First-principles data

LiCuRuF6 [#5]; HSE06; calculated band gap: 2.1 eV
Y2CuTiO6 [#187]; r²SCAN+U (remark: the magnetic order is undecided); net moment: 0.1 μB/atom
Rb2MgCdBr6 [#83]; r²SCAN; volume: 31 Å³/atom
CaMn2As2 [#164]; r²SCAN; largest atomic moment: 4.05 μB; magnetisation: 0.00 T; lead of parallel spins over the best other order: -329 meV per magnetic atom
YHS [P-6m2]; r²SCANh; calculated band gap: 2.7 eV
Ag2PdO2 [#65]; HSE06; net moment: 0.0 μB/atom
ScTeBr [#59]; r²SCAN+D4; energy of formation: -1.7 eV/atom
K3Cu3As2 [R-3m]; r²SCAN+rVV10; net moment: 0.0 μB/atom
BaAuBr [#62]; r²SCAN+rVV10; density: 7.60 g/cm³; energy above competing phases: 213 meV/atom; cohesive energy: 3.96 eV/atom
Co6Ga5Ge3 [#160]; r²SCAN; density: 8.58 g/cm³; energy above competing phases: 31 meV/atom; cohesive energy: 4.00 eV/atom; states at Fermi level: 0.29 per eV per atom
FeF2 [Imma]; r²SCAN+U; net moment: 0.0 μB/atom; vs expt.: FeF2 (amorphous): saturation moment per atom 1.3 μB (film, approximate; saturated at high field, below 21 K, magnetization)
V5Mn2Sn [#139]; r²SCAN; density: 6.68 g/cm³; energy above competing phases: 132 meV/atom; cohesive energy: 4.19 eV/atom; states at Fermi level: 0.69 per eV per atom
monoclinic gallia; HSE06; calculated least direct gap: 4.26 eV; vs expt.: smallest direct gap 4.9 eV (β, ARPES)
ScReB4 [#65]; r²SCAN; density: 7.87 g/cm³; energy above competing phases: 83 meV/atom; cohesive energy: 6.68 eV/atom; states at Fermi level: 0.29 per eV per atom
MnCoP [#62]; PBE; energy of formation: -0.6 eV/atom
LiAuS [#67]; r²SCAN+rVV10; net moment: 0.0 μB/atom